First-principles data

PBEsol run on monoclinic MnPt3Fe2 [C2/m] (remark: not the ground state) finished: V/N = 13.6 Å^3/atom
HSE06 run on Zn3Hg3SeTe5 [Pmm2] finished: calculated smallest valence-to-conduction band gap at the same k-point = 0.773 eV
PBEsol run on tetragonal SnMg3Se4 [I-42m] (remark: without LO-TO splitting) finished: highest optical phonon frequency at Γ = 281 1/cm
r2SCAN+D3(BJ) run on InAl2SeS2 [C2/m] finished: density ρ = 3.494 g/cc, average nearest-neighbour interatomic distance = 2.378 angstrom, lattice parameter along the a axis = 17.23 angstrom, lattice parameter b = 3.669 angstrom, c = 9.653 angstrom, β (conventional cell) = 103.8 deg
r²SCAN run on orthorhombic Ru2CaC2 [Fddd] finished: electronic density of states near the Fermi level (within about 0.2 eV) = 0.180 states/eV per atom
r²SCAN run on orthorhombic Zr2SrBaO6 [Imm2], keeping the BaSrPb2O6 lattice finished: softest optical mode frequency at q = 0 (negative if unstable) = -34.65 1/cm
OFR2 run on cubic AlCoRuHf [F-43m] finished: ΔEf = -0.69 eV/atom
HISS run on tetragonal PtTa [P4/mmm] (remark: without LO-TO splitting) finished: highest optical phonon frequency at Γ = 169 1/cm
MACE-MPA-0 (machine-learned potential) run on cubic AuNiTe [F-43m] finished: bulk modulus K = 87 GPa
r²SCAN run on monoclinic Nb4C2SeSTe2 [Cm], +1% isotropic strain within the (100) plane (remark: doubtful) finished: electronic density of states near the Fermi level (within about 0.2 eV) = 0.175 states/eV per atom
HISS run on tetragonal GaNaS2 [I4/mcm] finished: hole effective mass mh* harmonically averaged over directions = 0.831 m_0, Voigt–Reuss–Hill shear modulus = 15.76 GPa, Young's modulus E in the Hill approximation = 41.24 GPa, elastic tensor component C11 = 64.58 GPa, elastic tensor component C12 = 25.66 GPa, elastic tensor component C13 = 7.53 GPa
r2SCAN+SOC run on orthorhombic Sc2B3N5 [Imm2] finished: V/N = 8.2 Å^3/atom
PBEsol run on tetragonal Mg2Li2SbP [P4mm] finished: softest optical mode frequency at q = 0 (negative if unstable) = -101.6 1/cm
HSE06 run on tetragonal ZnIrNb2 [P4/mmm] (remark: doubtful: it includes the strain energy of another functional's geometry) finished: ΔEf = -0.34 eV/atom
r²SCAN run on orthorhombic Cd2Mg2Cs4As3P [Fmm2] finished: V/N = 31.0 Å^3/atom
PET-MAD-S 1.6 (machine-learned potential) run on Sn2PbSi [C2] finished: bulk modulus K = 45 GPa